First-principles data

Calculations on tetragonal La₂HfN₂Se₂ (I4/mmm) with r2SCAN+rVV10 yield a net magnetic moment of 0.0 μB per atom.

Calculations on monoclinic CaGe₂F₆ (C2/c) with DFT-PBE yield a net magnetic moment of 0.0 μB per atom.